Simulation summary

1. a-InGaZnO4 (cooling rate 270 K/ps), O atom (neighbours Ga at 1.84 Å (which has 4 O), In at 2.12 Å (4 O), In at 2.16 Å (5 O)), pristine, quenched model 7, 1 eV broadening, energies calibrated against the measured ZnO peak: r²SCAN with half a core hole (remark: such values missed their lab check; a learned potential made the glass) peak energy of the O K-edge absorption (5th of 5 peaks) 546.5 eV
2. amorphous indium-zinc oxide (1:5 In:Zn), O atom (of a hydroxyl; neighbours Zn at 1.99 Å (which has 4 O), Zn at 2.04 Å (4 O), Zn at 2.10 Å (5 O); H at 0.966 Å; 0.97 Å from the defect) at interstitial H (charge +1; as a hydroxyl; nearest metals Zn at 2.3 Å, Zn at 2.4 Å, Zn at 2.4 Å, Zn at 2.5 Å and Zn at 2.9 Å), broadened by 1 eV, energy scale aligned to the experimental peak of ZnO: LAK with a full core hole on r²SCAN geometries (remark: such values missed their lab check; a learned potential made the glass; includes a lasting rearrangement of the glass) peak energy of the O K-edge absorption (5th of 5 peaks) 546.4 eV
3. amorphous indium-gallium oxide (1:5 In:Ga), O atom (neighbours Ga at 1.83 Å (which has 4 O), Ga at 1.95 Å (5 O), In at 2.07 Å (4 O); 2.74 Å from the defect) at an O vacancy (charge +2; the missing O was bonded to 1 In and 2 Ga; nearest metals Ga at 2.2 Å, Ga at 2.4 Å, Ga at 2.8 Å, Ga at 2.8 Å and In at 2.9 Å), broadened by 1 eV, energy scale aligned to the experimental peak of ZnO: r²SCAN with a full core hole (remark: such values missed their lab check; a learned potential made the glass) peak energy of the O K-edge absorption (5th of 5 peaks) 546.4 eV
4. amorphous mixed oxide of indium, gallium and zinc in the atomic proportions 1:3:2, O atom (neighbours Ga at 1.87 Å (which has 4 O), Zn at 2.13 Å (5 O), Ga at 2.19 Å (5 O), In at 2.26 Å (6 O); 2.6 Å from the defect) at an O vacancy (charge +2; the missing O was bonded to 1 In and 2 Ga; nearest metals In at 2.2 Å, Ga at 2.4 Å, Ga at 2.8 Å, Ga at 2.9 Å and Zn at 3.0 Å), broadened by 1 eV, energy scale aligned to the experimental peak of ZnO: r²SCAN with a full core hole (remark: such values missed their lab check; a learned potential made the glass) peak energy of the O K-edge absorption (5th of 5 peaks) 546.4 eV
5. amorphous mixed oxide of indium, gallium and zinc in the atomic proportions 1:1:2, O atom (neighbours Ga at 1.83 Å (which has 4 O), Zn at 1.89 Å (3 O), In at 2.11 Å (5 O); 3.67 Å from the defect) at an O vacancy (charge +2; the missing O was bonded to 1 In and 2 Zn; nearest metals Zn at 2.0 Å, Zn at 2.4 Å, In at 2.7 Å, Ga at 3.1 Å and Ga at 3.5 Å), broadened by 1 eV, energy scale aligned to the experimental peak of ZnO: r²SCAN with a full core hole (remark: such values missed their lab check; a learned potential made the glass) peak energy of the O K-edge absorption (5th of 5 peaks) 542.6 eV
6. amorphous In-Ga-Zn oxide (In:Ga:Zn = 1:4:1), O atom (neighbours Ga at 1.82 Å (which has 4 O), Zn at 2.00 Å (4 O), In at 2.12 Å (6 O)), defect-free, quenched sample 6, 1 eV broadening, energy scale calibrated to ZnO's measured peak: r²SCAN with half a core hole (remark: such values missed their lab check; a learned potential made the glass) peak energy of the O K-edge absorption (5th of 5 peaks) 545.1 eV
7. amorphous gallium-zinc oxide (5:1 Ga:Zn), O atom (neighbours Ga at 1.75 Å (which has 4 O), Ga at 1.78 Å (4 O)), pristine, quenched model 5, 1 eV broadening, energies calibrated against the measured ZnO peak: LAK with a full core hole on r²SCAN geometries (remark: such values missed their lab check; a learned potential made the glass) peak energy of the O K-edge absorption (5th of 5 peaks) 547.3 eV
8. Ga2O3 in the amorphous state, O atom (neighbours Ga at 1.86 Å (which has 4 O), Ga at 1.87 Å (4 O), Ga at 1.92 Å (4 O); 2.36 Å from the defect) at an O vacancy (charge 0; the missing O was bonded to 3 Ga; nearest metals Ga at 1.6 Å, Ga at 1.8 Å, Ga at 2.1 Å, Ga at 3.1 Å and Ga at 3.3 Å), broadened by 1 eV, energy scale aligned to the experimental peak of ZnO: r²SCAN with half a core hole (remark: such values missed their lab check; a learned potential made the glass) peak energy of the O K-edge absorption (5th of 6 peaks) 542.6 eV, peak energy of the O K-edge absorption (6th of 6 peaks) 544.1 eV